{"formula": "tetragonal Sc2Mn2CSi2", "sg": "I4/mmm", "case": "(100) surface plane, 9.4 Å thin film", "xc": "r²SCAN+rVV10", "magnetic moment [μB per atom]": 0.66}
{"formula": "orthorhombic TaMn2Co3", "sg": "Cmmm", "case": "(010) surface plane, 6.2 Å thin film", "xc": "PBEsol+SOC", "magnetic moment [μB per atom]": 1.37}